Computed values

CH$_{3}$CH$_{2}$OH* → CH$_{3}$CHOH* + H* on acac-precovered Ir(111) (3.1 acac/nm²), 1.61 nm² cell, acac: acetylacetonate
functional: rev-vdW-DF2
remark: this method missed its lab check on clean surfaces' barriers; the layer has a lower arrangement that the search missed; the search may have missed a lower arrangement of the layer
activation energy from the adsorbed reactant: 0.91 eV
transition-state energy referenced to the vapour-phase reactant: 0.42 eV

reaction Rh(cod)(Cp)* → Rh(cyclo[CCH$_{2}$CH$_{2}$CHCHCH$_{2}$CH$_{2}$CH])(Cp)* + H* on Rh(100), cod: 1,5-cyclooctadiene
functional: rev-vdW-DF2
remark: this method missed its lab check; only an estimate, as no saddle converged
activation energy from the adsorbed reactant: 0.53 eV
transition-state energy referenced to the vapour-phase reactant: -1.44 eV

the reaction cyclo[C(CH3)(SiI3)CHCHCHCH]* → cyclo[C(CH3)(SiI2)CHCHCHCH]* + I* on Si-terminated ZrSi2(021) (axes c < a < b)
functional: r2SCAN+rVV10//rev-vdW-DF2
remark: the same calculation in rev-vdW-DF2 missed its lab check
activation energy from the adsorbed reactant: 0.41 eV
transition-state energy referenced to the vapour-phase reactant: -1.00 eV

the reaction MoCl4* → MoCl3* + Cl* on Mo(110) precovered with 3.6 C2H5 per nm², 1.12 nm² cell
functional: r2SCAN+rVV10//rev-vdW-DF2
remark: the same calculation in rev-vdW-DF2 missed its lab check on clean surfaces' barriers; it may split as it lands; further bonds break past the saddle
activation energy from the adsorbed reactant: 0.33 eV

reaction Ru(acac)2(CO)2* → Ru(acac)(CO)2* + acac* on Al-terminated RuAl(100) precovered with 22.3 Ru per nm², 1.61 nm² cell, acac: acetylacetonate
functional: r2SCAN+rVV10//rev-vdW-DF2
remark: the same calculation in rev-vdW-DF2 missed its lab check on clean surfaces' barriers; may include the slab's own magnetism; the program warned about an electronic state; the search may have missed a lower arrangement of the layer; DFT didn't follow the whole path
activation energy from the adsorbed reactant: 0.58 eV

reaction Al(N(CH3)2)Cl* → AlCl* + N(CH3)2* on Al/Cu-terminated θ-CuAl2(101)
functional: RPBE//rev-vdW-DF2
activation energy from the adsorbed reactant: 0.53 eV

HCHO* → CH$_{2}$* + O* on Ru(0001) precovered with 1.3 cod nm⁻², 1.59 nm² cell, cod: 1,5-cyclooctadiene
functional: rev-vdW-DF2
remark: this method missed its lab check on clean surfaces' barriers
activation energy from the adsorbed reactant: 0.87 eV
reverse reaction barrier with respect to separately adsorbed products: 1.89 eV

the reaction SiClF* → SiCl* + F* on Mo/Si-terminated tetragonal MoSi2(110)
functional: rev-vdW-DF2
remark: this method missed its lab check
activation energy from the adsorbed reactant: 0.91 eV